DFT results

breyite (CaSiO3) (P-1)
functional: r²SCAN
ε∞: 2.80
ionic contribution to the dielectric constant: 5.82
refractive index n: 1.67
birefringence: 0.031
below-bandgap Fresnel reflectance: 0.063
optical polarizability: 5.61 Å³ per formula unit
experiment: refractive index = 1.632 (wollastonite, at 589 nm, single listed value), size of the birefringence = 0.014 (wollastonite, triclinic, at 589 nm, natural mineral)

titanium tantalum carbide (TiTaC2) (P4/mmm), calculated at 600 K
functional: r²SCAN
remark: metallic, and in good metals electrons carry most of the heat; by r2SCAN, their part is 49 W/(m K) at 300 K; the lattice part leaves out scattering by electrons, so may be too high
phonon thermal conductivity (κph): 15 W/(m·K)
κ_lat without phonon-isotope scattering: 15 W/(m·K)
κL at 100 nm grain size: 9.4 W/(m·K)
thermal diffusivity due to phonons: 4.3 mm²/s
CV/V: 3.53 MJ/(m³ K)
heat-capacity-weighted anharmonic phonon linewidth as a percentage of frequency: 1.5

strontium platinum oxide (Sr3Pt2O6) (C2/c)
functional: r²SCAN
maximum phonon frequency: 635 1/cm
highest zone-center longitudinal optical phonon frequency: 634 1/cm
mean phonon frequency: 299 1/cm
Debye temperature θD from the average phonon frequency: 574 K
maximum phonon gap: 38 1/cm
zero-point vibrational energy (ZPVE): 55.7 meV/atom

La3MnGaSe7 (P63), at 300 K
functional: r²SCAN+rVV10
lattice thermal conductivity (κl) along [100]: 1.0 W/(m·K)
lattice thermal conductivity along the b axis: 1.0 W/(m·K)
c-axis lattice thermal conductivity: 1.6 W/(m·K)

CuH10C10P2O2I (C2), holes in the valence band
functional: r²SCAN + spin-orbit coupling
S at carrier concentration 1e+18 cm⁻³ and T = 300 K: 627 uV/K
S at carrier concentration 1e+19 cm⁻³ and T = 300 K: 429 uV/K
S at carrier concentration 1e+20 cm⁻³ and T = 300 K: 229 uV/K
S at carrier concentration 1e+21 cm⁻³ and T = 300 K: 21 uV/K

bismuth tin selenide (Bi2Sn2Se5) (P-3m1)
functional: r²SCAN+rVV10
√⟨u²⟩ per Cartesian component for Bi at 298 K: 0.117 Å
√⟨u²⟩ per Cartesian component for Sn at 298 K: 0.123 Å
√⟨u²⟩ per Cartesian component for Se at 298 K: 0.107 Å

Nd2S3 (Pnma), at 600 K
functional: r²SCAN
frequency ω at which the normalized cumulative κL reaches 50%: 49 1/cm
frequency ω at which the normalized cumulative κL reaches 90%: 127 1/cm

Ag3ZrF7 (Cm)
functional: r²SCAN
switching energy barrier ΔE (upper limit): 103 meV/atom
upper bound on the polar well depth: 76.0 meV/atom
upper bound on the ideal switching field: 117 MV/cm
excess energy of the non-polar reference phase over the polar crystal: 97.5 meV/atom

sodium yttrium sulfide (NaYS2) (R-3m)
functional: r²SCAN
frequency of the strongest IR mode: 200 1/cm
absolute infrared intensity of the most intense band: 1292 km/mol
summed IR intensity ΣI_IR: 1642 km/mol
highest longitudinal-optic (LO) polar mode frequency: 332 1/cm

lanthanum gold germanide (LaAuGe) (P63mc)
functional: r²SCAN + spin-orbit coupling
remark: The undoped crystal's own electrons and holes change the coefficient by 10 μV/K or more up to 10²⁰ per cm³ at 300 K, up to 10²⁰ at 600 K and up to 10²¹ at 900 K, and the second set's often at heavier doping and lower temperature too. Those values, of which some even have their sign reversed, hang on the overlap, and on giving electrons and holes the same relaxation time. r2SCAN can close a real gap
intrinsic carrier density at 300 K: 4.4e+20 per cm³
intrinsic carrier density at 600 K: 5e+20 per cm³
intrinsic carrier density at 900 K: 6.1e+20 per cm³

barium indium telluride (BaIn2Te4) (Cccm), holes in the valence band
functional: r²SCAN + spin-orbit coupling
remark: The undoped crystal's own electrons and holes change the coefficient by 10 μV/K or more up to 10¹⁸ per cm³ at 900 K, and the second set's often at heavier doping and lower temperature too. Those values hang on the gap, and on giving electrons and holes the same relaxation time. r2SCAN usually makes a gap too narrow. HSE06 gives these bands a gap of 1.40 eV
S at carrier concentration 1e+18 cm⁻³ and T = 600 K: 639 uV/K
S at carrier concentration 1e+19 cm⁻³ and T = 600 K: 441 uV/K
S at carrier concentration 1e+20 cm⁻³ and T = 600 K: 247 uV/K
S at carrier concentration 1e+21 cm⁻³ and T = 600 K: 83 uV/K

Cu2MoO4 (Fddd), electrons
functional: HSE06 + spin-orbit coupling
largest ratio of power factor to scattering time at 300 K: 12 ×10¹⁰ W/(m K² s)
largest ratio of power factor to scattering time at 600 K: 22 ×10¹⁰ W/(m K² s)
largest ratio of power factor to scattering time at 900 K: 25 ×10¹⁰ W/(m K² s)

CdCu2GeSeTe3 (Cm), holes in the valence band
functional: HSE06 + spin-orbit coupling
peak τ-scaled power factor σS²/τ at 300 K under the constraint abs(S) ≥ 100 μV K⁻¹: 4.2 ×10¹⁰ W/(m K² s)
peak τ-scaled power factor σS²/τ at 600 K under the constraint abs(S) ≥ 100 μV K⁻¹: 17 ×10¹⁰ W/(m K² s)
peak τ-scaled power factor σS²/τ at 900 K under the constraint abs(S) ≥ 100 μV K⁻¹: 36 ×10¹⁰ W/(m K² s)

CdPt3O6 (Cmmm)
functional: r²SCAN
formation energy: -0.84 eV atom⁻¹

GaOSbSr (P63mc), calculated at 600 K
functional: r²SCAN
frequency ω at which the normalized cumulative κL reaches 50%: 54 1/cm
frequency ω at which the normalized cumulative κL reaches 90%: 108 1/cm

CsRbPtTe2 (Imm2)
functional: r²SCAN+rVV10
remark: has imaginary modes; without LO-TO splitting
ω_max(Γ): 180 1/cm